* Ag2O9Ti4 (space group C2/m): r2SCAN hole mass along the b-axis 1.4 mₑ, effective mass of holes in the a direction 8.9 mₑ
* Cd5Cl12Sr (space group C2/m): r2SCAN+rVV10 c-axis hole effective mass 4.7 mₑ, hole effective mass along a* 8.8 mₑ, hole mass along the b-axis 10 mₑ
* AgAlSe4Sn (space group Imma): r2SCAN c-axis hole effective mass 0.55 mₑ, effective mass of holes in the a direction 0.58 mₑ, hole mass along the b-axis 0.74 mₑ
* Ba2BiAlTe5 (space group Cmc21): r2SCAN+rVV10 effective mass of holes in the a direction 0.71 mₑ, c-axis hole effective mass 0.77 mₑ, hole mass along the b-axis 2.3 mₑ
* Br4TiZr (space group Cm): r2SCAN+U+rVV10 hole mass along the b-axis 0.47 mₑ, m*h (13° off [101]) 9.0 mₑ, hole effective mass at 28° from the c axis 21 mₑ
* InAsO4·H2O (space group P-1): r2SCAN hole mass mh at 3° off the b-axis 1.9 mₑ, m*h (17° off [101]) 11 mₑ, m*h (15° off [10−1]) 16 mₑ
* α-CaCl2·4H2O: r2SCAN+rVV10 m*h (14° off [011]) 1.7 mₑ, m*h (5° off [01−1]) 8.5 mₑ, m* of holes at 5° from the normal to (100) 36 mₑ
* AcF4Fr (space group P4/mmm): r2SCAN in-plane (ab) hole effective mass 5.8 mₑ, c-axis hole effective mass 1.4 mₑ
* C16H6O8Pb2 (space group C2/m): r2SCAN+rVV10 effective mass of holes at 2° to the ab-plane normal 0.54 mₑ, hole effective mass at 2 degrees from the crystallographic a direction 4.7 mₑ
* La2Se4Sr (space group Cmcm): r2SCAN+rVV10 c-axis hole effective mass 0.42 mₑ, hole mass along the b-axis 4.0 mₑ, effective mass of holes in the a direction 5.3 mₑ
* LiNaS4W (space group Cmcm): r2SCAN+rVV10 effective mass of holes in the a direction 1.2 mₑ, hole mass along the b-axis 1.3 mₑ, c-axis hole effective mass 1.6 mₑ
* O10SrV4 (space group Cm): r2SCAN+U hole mass along the b-axis 2.4 mₑ, effective mass of holes in the a direction 13 mₑ
* Rb2TiO3 (space group Cmcm): r2SCAN c-axis hole effective mass 1.4 mₑ, hole mass along the b-axis 16 mₑ
* Ga7S10 (space group R32): r2SCAN in-plane (ab) hole effective mass 37 mₑ, c-axis hole effective mass 2.8 mₑ
* cadmium hydroxychloride (space group P6_3mc): r2SCAN+rVV10 in-plane (ab) hole effective mass 1.8 mₑ, c-axis hole effective mass 3.3 mₑ
* CaCsH4Rb (space group I4mm): r2SCAN in-plane (ab) hole effective mass 1.1 mₑ, c-axis hole effective mass 7.7 mₑ
* C12H10F3N3O (space group P-1): r2SCAN+rVV10 hole effective mass at 17 degrees from the crystallographic a direction 20 mₑ, m*h (11° off [111]) 36 mₑ
* Li3NpS6Y2 (space group C2/m): r2SCAN hole mass along the b-axis 2.8 mₑ, effective mass of holes in the a direction 8.0 mₑ
* Al4Bi2O9 (space group Pbam): r2SCAN effective mass of holes in the a direction 0.93 mₑ, c-axis hole effective mass 3.5 mₑ, hole mass along the b-axis 5.3 mₑ
* Ag2Br6K2Mg (space group C2/m): r2SCAN+rVV10 hole mass along the b-axis 0.72 mₑ, effective mass of holes in the a direction 1.8 mₑ, hole effective mass perpendicular to the ab plane 28 mₑ
* DySe6Tb2Tl3 (space group C2/m): r2SCAN+rVV10 hole effective mass perpendicular to the ab plane 0.16 mₑ, hole mass along the b-axis 0.44 mₑ, effective mass of holes in the a direction 0.44 mₑ
* ferrous chloride (space group C2/m): r2SCAN+U+rVV10 effective mass of holes in the a direction 2.8 mₑ, hole mass along the b-axis 15 mₑ
* AgAuSe (space group Cmcm): r2SCAN effective mass of holes in the a direction 0.27 mₑ, hole mass along the b-axis 1.3 mₑ, c-axis hole effective mass 1.9 mₑ
* Cl3Cs2IPt (space group Amm2): r2SCAN+rVV10 effective mass of holes in the a direction 1.8 mₑ, c-axis hole effective mass 20 mₑ, hole mass along the b-axis 37 mₑ